Calculated properties

Compound & Space group & System & Functional & Remark & Result \\
\hline
InGaSe2 & P6_3mc & Sn on the Ga site (Sn_Ga), 1-in-8 doping, with -1.5% equibiaxial strain parallel to (0001) & SevenNet-l3i5+D3(BJ) (machine-learned potential) & - & substitution energy E_sub 0.38 eV \\
PbSiC2 & P3m1 & neutral Si vacancy (site 2 of 3), 36-atom cell & PBEsol & doubtful: the moment doesn't fit the electron count, so bands are partly filled on this k-mesh & net magnetic moment of the simulation cell (spin only) 0.748 Bohr magnetons; highest spin moment of any atom 0.042 Bohr magnetons \\
GaInAs2 & P3m1 & - & PBE & - & calculated E_LUMO − E_HOMO 0.000 eV \\
L11 PtCu & R-3m & (11-20) surface, 6.8 Å film & PBE & doubtful: the k-mesh, or the interpolation on it, may be too coarse & DOS near EF (about ±0.2 eV) 0.720 states/eV per atom \\